Computed values

compound & space group & case & method & remark & result \\
\hline
Ba3Ti2O7 & Fmm2, #42 & -2.25% uniaxial strain along [010], other dimensions held & r2SCAN & - & ΔE vs. the undeformed cell 5.135 meV atom⁻¹; uniaxial normal stress (compression negative) -5.330 GPa \\
wurtzite gallium monoarsenide & P63mc, #186 & +2.25% shear strain between [0001] and [11-20] & MS-B86bl & - & ΔE vs. the undeformed cell 1.626 meV atom⁻¹; stress in shear 0.949 GPa \\
Sn2Ge7Si3 & P3m1, #156 & +4.5% shear strain between [1-100] and [11-20] & r2SCAN+SOC & - & ΔE vs. the undeformed cell 7.492 meV atom⁻¹; stress in shear 2.212 GPa \\
3C-carborundum & F-43m, #216 & +1.5% biaxial strain in the (110) plane & PBEsol & - & ΔE vs. the undeformed cell 7.948 meV atom⁻¹; mean in-plane normal stress in the tension-positive convention 8.024 GPa \\
Ca3MgO4 & Cmmm & +1.6% uniaxial strain along [001] & MACE-MPA-0+D3(BJ) (machine-learned potential) & - & ΔE vs. the undeformed cell 1.873 meV atom⁻¹; uniaxial normal stress (compression negative) 2.920 GPa \\
Sc2AlN3 & I4/mmm, #139 & +2% biaxial strain in the (001) plane & r2SCAN & - & ΔE vs. the undeformed cell 9.911 meV atom⁻¹; mean in-plane normal stress in the tension-positive convention 7.449 GPa \\
InAl3P2Sb2 & Cm, #8 & +2% biaxial strain in the (001) plane & PBEsol & - & ΔE vs. the undeformed cell 6.709 meV atom⁻¹; mean in-plane normal stress in the tension-positive convention 2.065 GPa \\
wurtzite-derived Mg2PN3 & - & -1% uniaxial strain along [001] & MACE-MPA-0 (machine-learned potential) & - & ΔE vs. the undeformed cell 0.562 meV atom⁻¹; uniaxial normal stress (compression negative) -1.606 GPa \\
Ta10MoW & C2/m, #12 & +1.5% biaxial strain in the (001) plane, other dimensions held & PET-MAD-S 1.6 (machine-learned potential) & - & ΔE vs. the undeformed cell 7.880 meV atom⁻¹; mean in-plane normal stress in the tension-positive convention 4.721 GPa \\
CuAuSn & I4/mmm, #139 & +4.5% uniaxial strain along [110] & MS0 & doubtful & ΔE vs. the undeformed cell 8.135 meV atom⁻¹ \\
In5NP2As2 & R3m & -1.6% biaxial strain in the (0001) plane & GFN1-xTB (tight binding) & - & ΔE vs. the undeformed cell 4.187 meV atom⁻¹; mean in-plane normal stress in the tension-positive convention -1.664 GPa \\
galena (lead monosulfide) & - & +1% biaxial strain in the (111) plane & r2SCAN & - & ΔE vs. the undeformed cell 1.370 meV atom⁻¹; mean in-plane normal stress in the tension-positive convention 0.818 GPa \\
Zr4CdGa & I422 & +1% uniaxial strain along [110] & MACE-MPA-0 (machine-learned potential) & - & ΔE vs. the undeformed cell 0.461 meV atom⁻¹; uniaxial normal stress (compression negative) 0.681 GPa \\
Sc4TiO8 & C2/m, #12 & +0.75% biaxial strain in the (010) plane & PBEsol & - & ΔE vs. the undeformed cell 1.084 meV atom⁻¹; mean in-plane normal stress in the tension-positive convention 1.909 GPa \\
InBN2 & P-4m2, #115 & +1.5% biaxial strain in the (110) plane, other dimensions held & PBEsol & - & ΔE vs. the undeformed cell 6.714 meV atom⁻¹; mean in-plane normal stress in the tension-positive convention 7.338 GPa \\
Cs5K3S2Se2 & Cm & +2.4% uniaxial strain along [100] & r2SCAN & - & ΔE vs. the undeformed cell 0.877 meV atom⁻¹; uniaxial normal stress (compression negative) 0.263 GPa \\
CrNb2CN2 & Immm, #71 & +1.5% biaxial strain in the (010) plane & PBEsol & doubtful & ΔE vs. the undeformed cell 8.167 meV atom⁻¹ \\
SnSiGe2 & P3m1, #156 & +3% biaxial strain in the (0001) plane & r2SCAN & - & ΔE vs. the undeformed cell 20.28 meV atom⁻¹; mean in-plane normal stress in the tension-positive convention 4.244 GPa \\
Sn3TeSe8 & R-3m & +0.75% shear strain between [11-20] and [0001] & BEEF-vdW & - & ΔE vs. the undeformed cell 0.013 meV atom⁻¹; stress in shear 0.017 GPa \\
InAlN2 & P3m1, #156 & -0.5% biaxial strain in the (11-20) plane & PBEsol & - & ΔE vs. the undeformed cell 0.653 meV atom⁻¹; mean in-plane normal stress in the tension-positive convention -1.568 GPa \\
SrMg2H6 & P-31m, #162 & -1.5% biaxial strain in the (11-20) plane & optPBE-vdW & - & ΔE vs. the undeformed cell 1.469 meV atom⁻¹; mean in-plane normal stress in the tension-positive convention -1.063 GPa \\
KNa2P & Pmmn, #59 & +1.5% biaxial strain in the (001) plane & LDA & - & ΔE vs. the undeformed cell 1.194 meV atom⁻¹; mean in-plane normal stress in the tension-positive convention 0.496 GPa \\
Ag3TiF7 & R3m & +2% uniaxial strain along [11-20], other dimensions held & r2SCAN+rVV10 & - & ΔE vs. the undeformed cell 1.517 meV atom⁻¹; uniaxial normal stress (compression negative) 1.818 GPa \\
B2 NiAl & Pm-3m & +2% uniaxial strain along [110], other dimensions held & PET-MAD-S 1.6 (machine-learned potential) & - & ΔE vs. the undeformed cell 3.927 meV atom⁻¹; uniaxial normal stress (compression negative) 5.251 GPa \\